Within PBEsol+DMFT at 600 K with a fixed double counting, paramagnetic, CoPd8 in I4/mmm is found to have a PM-state E_gap (DMFT) of 0.0 eV, a largest instantaneous local magnetic moment along one axis from DMFT of 2.08 Bohr magnetons and a maximum persistent local magnetic moment along one axis in the paramagnetic state (DMFT) of 1.97 Bohr magnetons.

Within r2SCAN+DMFT at 600 K with a fixed double counting, paramagnetic, MnFe7 in Im-3m is found to have a PM-state E_gap (DMFT) of 0.0 eV, a largest instantaneous local magnetic moment along one axis from DMFT of 2.97 Bohr magnetons and a local magnetic moment at long times in dynamical mean-field theory of 2.42 Bohr magnetons.

Within r2SCAN+DMFT at 600 K with U = 6.6 eV, J = 0.4 eV and a fixed double counting, paramagnetic, FeGaSn in Fddd (u: 6.6, j: 0.4, double counting: fixed, bands: r2scan, kelvin: 600) is found to have a PM-state E_gap (DMFT) of 0.0 eV, a maximum persistent local magnetic moment along one axis in the paramagnetic state (DMFT) of 0.69 Bohr magnetons and a largest instantaneous local magnetic moment along one axis from DMFT of 1.72 Bohr magnetons.

Within PBEsol+DMFT at 600 K with a fixed double counting, paramagnetic, MnNi6Zn in P4/mmm is found to have a PM-state E_gap (DMFT) of 0.0 eV, a largest instantaneous local magnetic moment along one axis from DMFT of 3.56 Bohr magnetons and a maximum persistent local magnetic moment along one axis in the paramagnetic state (DMFT) of 3.34 Bohr magnetons.

Within PBEsol+DMFT at 600 K with a fixed double counting, paramagnetic, ScNiRu in Imma is found to have a PM-state E_gap (DMFT) of 0.0 eV, a m*/m_DFT from DMFT of 1.22, a Sommerfeld constant per formula unit calculated within DMFT of 7.6 mJ/(mol K²), a DMFT local moment μ_loc (instantaneous) of 1.495 Bohr magnetons and a local magnetic moment at long times in dynamical mean-field theory of 0.11 Bohr magnetons.

Within PBEsol+DMFT at 600 K with a fixed double counting, paramagnetic, CoPb2 in I4/mcm is found to have a PM-state E_gap (DMFT) of 0.0 eV, a m*/m_DFT from DMFT of 2.10, a Sommerfeld constant per formula unit calculated within DMFT of 13.3 mJ/(mol K²), a largest instantaneous local magnetic moment along one axis from DMFT of 1.57 Bohr magnetons and a maximum persistent local magnetic moment along one axis in the paramagnetic state (DMFT) of 0.78 Bohr magnetons.

CaTb3Mn4O12 in Pm (j: 1.0, double counting: fixed, bands: r2scan, kelvin: 600) was studied in r2SCAN+DMFT at 600 K with J = 1 eV and a fixed double counting, paramagnetic (remark: 4f levels left out; 4f moments left out), where its PM-state E_gap (DMFT) equals 0.0 eV, its maximum persistent local magnetic moment along one axis in the paramagnetic state (DMFT) equals 3.70 Bohr magnetons and its largest instantaneous local magnetic moment along one axis from DMFT equals 3.86 Bohr magnetons.

B2 TiOs was studied in r2SCAN+DMFT at 600 K with a fixed double counting, paramagnetic, where its PM-state E_gap (DMFT) equals 0.0 eV, its m*/m_DFT from DMFT equals 1.10, its Sommerfeld constant per formula unit calculated within DMFT equals 0.8 mJ/(mol K²), its largest instantaneous local magnetic moment along one axis from DMFT equals 1.53 Bohr magnetons and its maximum persistent local magnetic moment along one axis in the paramagnetic state (DMFT) equals 0.00 Bohr magnetons. Experimentally, TiOs (Pm-3m) has a band gap of 0 eV (B2, a metal, no gap).

Ti3Co2Ga3 in P-62m was studied in PBEsol+DMFT at 600 K with a fixed double counting, paramagnetic, where its PM-state E_gap (DMFT) equals 0.0 eV, its m*/m_DFT from DMFT equals 1.25, its Sommerfeld constant per formula unit calculated within DMFT equals 11.6 mJ/(mol K²), its DMFT local moment μ_loc (instantaneous) equals 1.615 Bohr magnetons and its local magnetic moment at long times in dynamical mean-field theory equals 0.16 Bohr magnetons.

L21 Co2FeAl was studied in PBEsol+DMFT at 600 K with a fixed double counting, paramagnetic, where its PM-state E_gap (DMFT) equals 0.0 eV, its largest instantaneous local magnetic moment along one axis from DMFT equals 2.78 Bohr magnetons and its maximum persistent local magnetic moment along one axis in the paramagnetic state (DMFT) equals 2.57 Bohr magnetons.

Within r2SCAN+DMFT at 600 K with a fixed double counting, paramagnetic, LiMn3S6 in P-3m1 is found to have a PM-state E_gap (DMFT) of 0.0 eV, a largest instantaneous local magnetic moment along one axis from DMFT of 3.10 Bohr magnetons and a local magnetic moment at long times in dynamical mean-field theory of 2.81 Bohr magnetons.

Within r2SCAN+DMFT at 600 K with a fixed double counting, paramagnetic, Co2Al9 in P21/c is found to have a PM-state E_gap (DMFT) of 0.0 eV, a m*/m_DFT from DMFT of 1.07, a largest instantaneous local magnetic moment along one axis from DMFT of 1.25 Bohr magnetons and a maximum persistent local magnetic moment along one axis in the paramagnetic state (DMFT) of 0.04 Bohr magnetons.

Within r2SCAN+DMFT at 600 K with a fixed double counting, paramagnetic, TiTa5C3 in C2/m is found to have a PM-state E_gap (DMFT) of 0.0 eV, a m*/m_DFT from DMFT of 1.03 and a DMFT local moment μ_loc (instantaneous) of 1.536 Bohr magnetons.

ScFe4Si2 in Pnnm was studied in PBEsol+DMFT at 600 K with a fixed double counting, paramagnetic, where its PM-state E_gap (DMFT) equals 0.0 eV, its m*/m_DFT from DMFT equals 2.60, its Sommerfeld constant per formula unit calculated within DMFT equals 90.3 mJ/(mol K²), its largest instantaneous local magnetic moment along one axis from DMFT equals 2.08 Bohr magnetons and its maximum persistent local magnetic moment along one axis in the paramagnetic state (DMFT) equals 1.20 Bohr magnetons.

Within r2SCAN+DMFT at 600 K with a fixed double counting, paramagnetic, NbNiAs in Pnma is found to have a PM-state E_gap (DMFT) of 0.0 eV, a m*/m_DFT from DMFT of 1.16, a Sommerfeld constant per formula unit calculated within DMFT of 0.9 mJ/(mol K²), a largest instantaneous local magnetic moment along one axis from DMFT of 1.70 Bohr magnetons and a maximum persistent local magnetic moment along one axis in the paramagnetic state (DMFT) of 0.01 Bohr magnetons.

L12 trinickel silicide was studied in PBEsol+DMFT at 600 K with a fixed double counting, paramagnetic, where its PM-state E_gap (DMFT) equals 0.0 eV, its m*/m_DFT from DMFT equals 1.49, its Sommerfeld constant per formula unit calculated within DMFT equals 7.2 mJ/(mol K²), its largest instantaneous local magnetic moment along one axis from DMFT equals 1.00 Bohr magnetons and its maximum persistent local magnetic moment along one axis in the paramagnetic state (DMFT) equals 0.07 Bohr magnetons. Experiment gives it a band gap of 0 eV (metallic, no gap).

Within PBEsol+DMFT at 600 K with a fixed double counting, paramagnetic, ThNi2Ge2 in I4/mmm is found to have a PM-state E_gap (DMFT) of 0.0 eV, a m*/m_DFT from DMFT of 1.19, a Sommerfeld constant per formula unit calculated within DMFT of 6.9 mJ/(mol K²), a largest instantaneous local magnetic moment along one axis from DMFT of 0.99 Bohr magnetons and a maximum persistent local magnetic moment along one axis in the paramagnetic state (DMFT) of 0.10 Bohr magnetons.

Within r2SCAN+DMFT at 600 K with a fixed double counting, paramagnetic, Pd3B in Pnma is found to have a PM-state E_gap (DMFT) of 0.0 eV and a m*/m_DFT from DMFT of 1.03. In experiments on it, the band gap is 0 eV (metallic, no gap).

Ti3V2Mn3 in R3m (j: 0.45, double counting: fixed, bands: r2scan, kelvin: 600) was studied in r2SCAN+DMFT at 600 K with J = 0.45 eV and a fixed double counting, paramagnetic, where its PM-state E_gap (DMFT) equals 0.0 eV, its m*/m_DFT from DMFT equals 1.49, its Sommerfeld constant per formula unit calculated within DMFT equals 49.9 mJ/(mol K²), its maximum persistent local magnetic moment along one axis in the paramagnetic state (DMFT) equals 0.88 Bohr magnetons and its largest instantaneous local magnetic moment along one axis from DMFT equals 1.96 Bohr magnetons.

Within r2SCAN+DMFT at 600 K with a fixed double counting, paramagnetic, YCoGa3Ge in I4mm is found to have a PM-state E_gap (DMFT) of 0.0 eV, a m*/m_DFT from DMFT of 1.11, a DMFT local moment μ_loc (instantaneous) of 1.359 Bohr magnetons and a local magnetic moment at long times in dynamical mean-field theory of 0.08 Bohr magnetons.

Ti4GaC2 in R-3m (double counting: fixed, bands: pbesol, kelvin: 600) was studied in PBEsol+DMFT at 600 K with a fixed double counting, paramagnetic, where its PM-state E_gap (DMFT) equals 0.0 eV, its m*/m_DFT from DMFT equals 1.14, its Sommerfeld constant per formula unit calculated within DMFT equals 7.9 mJ/(mol K²), its local magnetic moment at long times in dynamical mean-field theory equals 0.09 Bohr magnetons and its DMFT local moment μ_loc (instantaneous) equals 1.568 Bohr magnetons.

Within r2SCAN+DMFT at 600 K with a fixed double counting, paramagnetic, MnOs in P-6m2 (double counting: fixed, bands: r2scan, kelvin: 600) is found to have a PM-state E_gap (DMFT) of 0.0 eV, a maximum persistent local magnetic moment along one axis in the paramagnetic state (DMFT) of 0.63 Bohr magnetons and a largest instantaneous local magnetic moment along one axis from DMFT of 2.24 Bohr magnetons.

Within PBEsol+DMFT at 600 K with no U on the anions, paramagnetic, BaAg2MnV2O8 in P-3 (double counting: following, bands: pbesol, kelvin: 600) is found to have a PM-state E_gap (DMFT) of 2.3 eV, a maximum persistent local magnetic moment along one axis in the paramagnetic state (DMFT) of 4.71 Bohr magnetons and a largest instantaneous local magnetic moment along one axis from DMFT of 4.74 Bohr magnetons.

Within PBEsol+DMFT at 600 K with a fixed double counting, paramagnetic, Fe2Co3Al in Cmmm is found to have a PM-state E_gap (DMFT) of 0.0 eV, a largest instantaneous local magnetic moment along one axis from DMFT of 2.70 Bohr magnetons and a maximum persistent local magnetic moment along one axis in the paramagnetic state (DMFT) of 2.45 Bohr magnetons.

YCo2Si in Pnma (double counting: fixed, bands: r2scan, kelvin: 600) was studied in r2SCAN+DMFT at 600 K with a fixed double counting, paramagnetic, where its PM-state E_gap (DMFT) equals 0.0 eV, its m*/m_DFT from DMFT equals 1.46, its Sommerfeld constant per formula unit calculated within DMFT equals 16.4 mJ/(mol K²), its maximum persistent local magnetic moment along one axis in the paramagnetic state (DMFT) equals 0.28 Bohr magnetons and its largest instantaneous local magnetic moment along one axis from DMFT equals 1.38 Bohr magnetons.

Within r2SCAN+DMFT at 600 K with a fixed double counting, paramagnetic, V3Te4 in C2/m is found to have a PM-state E_gap (DMFT) of 0.0 eV, a largest instantaneous local magnetic moment along one axis from DMFT of 2.82 Bohr magnetons and a maximum persistent local magnetic moment along one axis in the paramagnetic state (DMFT) of 2.52 Bohr magnetons.

Within PBEsol+DMFT at 600 K, paramagnetic, HfTa3N6 in P21/m (double counting: following, bands: pbesol, kelvin: 600) is found to have a PM-state E_gap (DMFT) of 0.0 eV, a m*/m_DFT from DMFT of 1.03, a Sommerfeld constant per formula unit calculated within DMFT of 3.2 mJ/(mol K²), a local magnetic moment at long times in dynamical mean-field theory of 0.04 Bohr magnetons and a DMFT local moment μ_loc (instantaneous) of 1.465 Bohr magnetons.

antiperovskite Ti3InC in Pm-3m was studied in r2SCAN+DMFT at 600 K with a fixed double counting, paramagnetic, where its PM-state E_gap (DMFT) equals 0.0 eV and its m*/m_DFT from DMFT equals 1.25.

Within PBEsol+DMFT at 600 K with a fixed double counting, paramagnetic, V3Co20B6 in Fm-3m is found to have a PM-state E_gap (DMFT) of 0.0 eV, a m*/m_DFT from DMFT of 1.71, a Sommerfeld constant per formula unit calculated within DMFT of 245.6 mJ/(mol K²), a largest instantaneous local magnetic moment along one axis from DMFT of 1.87 Bohr magnetons and a maximum persistent local magnetic moment along one axis in the paramagnetic state (DMFT) of 0.50 Bohr magnetons.

Within PBEsol+DMFT at 600 K with a fixed double counting, paramagnetic, BaRh12B6 in R-3m is found to have a PM-state E_gap (DMFT) of 0.0 eV, a m*/m_DFT from DMFT of 1.20, a Sommerfeld constant per formula unit calculated within DMFT of 46.3 mJ/(mol K²), a DMFT local moment μ_loc (instantaneous) of 1.285 Bohr magnetons and a local magnetic moment at long times in dynamical mean-field theory of 0.14 Bohr magnetons.

Sc2Ti3Si4 in P21/c was studied in r2SCAN+DMFT at 600 K with a fixed double counting, paramagnetic, where its PM-state E_gap (DMFT) equals 0.0 eV, its m*/m_DFT from DMFT equals 1.10, its Sommerfeld constant per formula unit calculated within DMFT equals 17.2 mJ/(mol K²), its largest instantaneous local magnetic moment along one axis from DMFT equals 1.63 Bohr magnetons and its maximum persistent local magnetic moment along one axis in the paramagnetic state (DMFT) equals 0.20 Bohr magnetons.

Fe6CoSi in P4/mmm was studied in r2SCAN+DMFT at 600 K with a fixed double counting, paramagnetic, where its PM-state E_gap (DMFT) equals 0.0 eV, its largest instantaneous local magnetic moment along one axis from DMFT equals 2.49 Bohr magnetons and its maximum persistent local magnetic moment along one axis in the paramagnetic state (DMFT) equals 2.14 Bohr magnetons.